crystal  space group  functional  remark  result
C18H14Cl2OTi  P-1, #2  r²SCAN+rVV10  -  O 2p electron count per atom (filled states) 4.6; occupied O 2p band center relative to the valence band maximum -4.61 eV; Cl 3p electron count per atom (filled states) 5.4; occupied Cl 3p band center relative to the valence band maximum -2.61 eV
TlFe2Br6Cl2  P-3, #147  r²SCAN+U+rVV10 shifted to the HSE06 gap  -  calculated absorption onset relative to the band gap 0.99 eV; direct-transition absorption onset at α = 10 × 10⁴ cm⁻¹ 2.13 eV; direct contribution to the absorption coefficient at 589 nm 7.7 per μm; theoretical maximum power conversion efficiency of a 0.5 μm thick solar cell from direct absorption 8.9 %
CaNpS3  Pnma  r²SCAN  -  zz component of the Ca electric-field-gradient tensor in its principal axis system 1.96 ×10²¹ V/m²; asymmetry parameter η of the Ca EFG tensor 0.78; abs(CQ) for Ca 1.94 MHz; frequency of the uppermost Ca NQR line 0.388 MHz
Na3B5O9·H2O  Pca21  r²SCAN shifted to the HSE06 gap  -  direct-transition absorption onset at α = 1 × 10⁴ cm⁻¹ 7.61 eV; calculated absorption onset relative to the band gap 1.05 eV; direct-transition absorption onset at α = 10 × 10⁴ cm⁻¹ 8.44 eV; direct contribution to the absorption coefficient at 589 nm 0.00 per μm; theoretical maximum power conversion efficiency of a 0.5 μm thick solar cell from direct absorption 0.0 %
Ta4Co5  I4/mmm, #139  r²SCAN  -  Fermi-level DOS including spin-orbit effects 0.46 per eV per atom; E_coh (SOC) 5.97 eV/atom
Cd3(TeO3)2Cl2  C2/m, #12  r²SCAN+rVV10 shifted to the HSE06 gap  -  direct-transition absorption onset at α = 1 × 10⁴ cm⁻¹ 4.19 eV; calculated absorption onset relative to the band gap 0.20 eV; direct-transition absorption onset at α = 10 × 10⁴ cm⁻¹ 5.00 eV; direct contribution to the absorption coefficient at 589 nm 0.00 per μm; theoretical maximum power conversion efficiency of a 0.5 μm thick solar cell from direct absorption 0.0 %
CsNpV2O8  C2/m, #12  r²SCAN  -  magnetic moment at the Np site 1.77 Bohr magnetons
In2SiS3  P-1  r²SCAN+rVV10  -  elastic modulus c44 9.9 GPa; elastic modulus c55 10.4 GPa; elastic modulus c66 9.4 GPa; elastic modulus c14 -0.6 GPa; elastic modulus c15 -5.1 GPa; elastic modulus c16 1.1 GPa
Cr2CoIr9  P4/mmm  r²SCAN  -  zz component of the Co electric-field-gradient tensor in its principal axis system -0.72 ×10²¹ V/m²; asymmetry parameter η of the Co EFG tensor 0.00; abs(CQ) for Co 7.30 MHz; frequency of the uppermost Co NQR line 1.56 MHz
Co3PaO6  P-1, #2  r²SCAN+U  -  effective density of states in the valence band at 300 K 3.6e+19 cm⁻³; energy separation to the next valence band of the same spin 0.20 eV; energy spacing ΔE between the α- and β-spin valence-band tops 0.43 eV
Au3GeBi2  Imm2, #44  r²SCAN  -  plasma energy 6.01 eV; root-mean-square Fermi velocity 9.00 ×10⁵ m/s; resistivity–mean free path product (ρλ) 12.9 ×10⁻¹⁶ Ω m²; minimum plasma frequency 4.96 eV; maximum plasma energy ħω_p 6.51 eV; resistivity–mean free path product along the best axis 11.0 ×10⁻¹⁶ Ω m²
Rb2UBr4Cl2  C2/m, #12  r²SCAN+U  -  Rb 4p electron count per atom (filled states) 6.0; occupied Rb 4p band center relative to the valence band maximum -10.14 eV; U 6d electron count per atom (filled states) 2.2; U 5f electron count per atom (filled states) 2.8; occupied U 5f band center relative to the valence band maximum -0.78 eV; Br 4p electron count per atom (filled states) 5.4
Y2Ni4PdGa3  P-4m2, #115  r²SCAN  -  calculated E_gap 0.00 eV
Fe2CrSe4  P-1, #2  r²SCAN  -  nearest-neighbour bond length d(Fe–Se) 2.42 Å; nearest-neighbour bond length d(Cr–Se) 2.55 Å
NiPdS2  P-4m2, #115  r²SCAN  -  DOS at EF 0.12 per eV per atom
Rb2Hg3Te4  Pbcn, #60  HSE06  -  calculated E_gap 1.87 eV
Pd3CuZn4  P4/mmm, #123  r²SCAN  -  C_abs/V of a small sphere in water (400–700 nm) 28 μm²/μm³; C_abs/V of a small sphere in water (700–1350 nm) 3.0 μm²/μm³
C13H23BrO  P2_1, #4  r²SCAN+rVV10  -  V/N 8.1 Å³ per atom
Rh2In2Ga  Immm  r²SCAN  metallic, and in good metals electrons carry most of the heat  Pugh's ductility index (B/G) 2.45; longitudinal wave velocity 4.67 km s⁻¹; speed of sound (transverse waves) 2.40 km s⁻¹; average speed of sound 2.69 km s⁻¹; TD 308 K; minimal lattice thermal conductivity (k_min) 0.78 W/(m K)
CaCuSb  P6_3/mmc, #194  HSE06 + SOC  -  electron effective mass 0.45 m_e
Pd3Te2  Cmcm  r²SCAN  -  ρλ figure of merit along the worst transport axis 21.4 ×10⁻¹⁶ Ω m²
2H-silver  -  r²SCAN  -  interband contribution to ε2 at 0.5 eV 0.01; interband contribution to ε2 at 0.75 eV 0.03; interband contribution to ε2 at 1 eV 0.05; interband contribution to ε2 at 1.25 eV 0.15; interband contribution to ε2 at 1.5 eV 1.1; interband contribution to ε2 at 2 eV 1.8
AgScW2O8  P1, #1  r²SCAN shifted to the HSE06 gap  -  real part of the refractive index at 589 nm with the electric field 17° off the b axis 2.15; 589 nm refractive index along an indicatrix axis inclined at 18° to a 2.26; 589 nm index of refraction with vibration direction nearly normal to (001) 2.36
Cu2SnS3 (dicopper tin trisulfide)  Imm2, #44  r²SCAN  -  intensity reflection coefficient at 450 nm 26 %; intensity reflection coefficient at 550 nm 26 %; intensity reflection coefficient at 633 nm 25 %; intensity reflection coefficient at 650 nm 27 %